First-principles data

crystal; symmetry; system; method; remark; result
NbAg2; I4/mmm; at 9 GPa; DFT-PBEsol; -; "mass density 10.76 g/cc; ⟨d_NN⟩ 2.743 angstrom; average of the 14 shortest interatomic distances from the Ag site 2.971 angstrom"
CoPtNi; P3m1, trigonal; -; DFT-PBEsol; -; volume per atom 12 Å³/atom
SbGaNP; Pm, monoclinic; +1.5% strain applied along the [001] axis; MACE-MPA-0 (machine-learned potential); -; "elastic strain energy 0.568 meV/atom; uniaxial stress (tension positive) 0.664 GPa"
HgZnI4; -; sheet; PBE+D3(BJ); -; E_vac − E_VBM 6.3 eV
Ga4As3Sb; Amm2, orthorhombic; -; PET-OMat-S (machine-learned potential); -; volume per atom 25 Å³/atom
rocksalt tantalum carbide; Fm-3m, cubic; -1.5% strain applied along the [111] axis; DFT-PBEsol; -; "N(E_F) 0.315 states/eV per atom; Fermi-surface average of v_F 9.587 10⁵ m/s; elastic strain energy 3.267 meV/atom; uniaxial stress (tension positive) -6.583 GPa"
In5PAs2Sb2; R3m, rhombohedral; +2% isotropic strain within the (0001) plane; DFT (LDA); -; calculated E_g 0.0 eV
Ca2H2ClBr; P4mm, tetragonal; -1% isotropic strain within the (001) plane; r2SCAN+D3(BJ); -; volume per atom 18 Å³/atom
PbSnSSe; Pmm2; -; PET-OMat-S (machine-learned potential); -; volume per atom 28 Å³/atom
EuNiGa3; Pm-3m; -; PBE+U; -; total magnetic moment per atom 0.5 Bohr magnetons per atom
B1 yttrium antimonide; -; -; DFT (LDA); -; "electronic density of states near the Fermi level (within about 0.2 eV) 0.146 states/eV per atom; intraband plasma frequency ω_p (isotropic average) 2.821 eV; ρ_0λ averaged over transport directions 47.79 10⁻¹⁶ Ω m²"
Pt2AgIn; P4/mmm; -; DFT-PBEsol; without LO-TO splitting; highest phonon wavenumber at q = 0 (without LO–TO splitting) 187 1/cm